When Fe2O3 (α, R-3c) is measured, the ordered moment is 4.9 μB (for Fe, 4.2 K). When Fe2O3 (γ, maghemite, spinel, Fd-3m) is measured, the saturation magnetisation is 0.503 T (298 K, approximate, bulk value). We ran r2SCAN on Fe$_2$O$_3$ (ferric oxide) (space group C2/m) and found that its largest site-resolved magnetic moment is 3.81 Bohr magnetons, its J$_s$ is 0.00 T and its energetic preference for ferromagnetism over the lowest-lying alternative ordering is -170 meV per magnetic atom.

We ran r²SCAN+rVV10 on CoFe$_3$O$_6$ (space group R3) and found that its largest site-resolved magnetic moment is 3.72 Bohr magnetons, its J$_s$ is 0.61 T and its energetic preference for ferromagnetism over the lowest-lying alternative ordering is -261 meV per magnetic atom.

We ran r²SCANh on KO$_4$V$_2$ (space group Pmmn) and found that its largest site-resolved magnetic moment is 1.41 Bohr magnetons, its J$_s$ is 0.37 T and its energetic preference for ferromagnetism over the lowest-lying alternative ordering is 0.0 meV per magnetic atom.

When AsEuNi (space group P6$_3$/mmc) is calculated with r2SCAN, the largest site-resolved magnetic moment is 6.70 Bohr magnetons, the J$_s$ is 1.28 T, the unsigned degree of spin polarisation at E$_F$ is 79 % and the energetic preference for ferromagnetism over the lowest-lying alternative ordering is 6 meV per magnetic atom.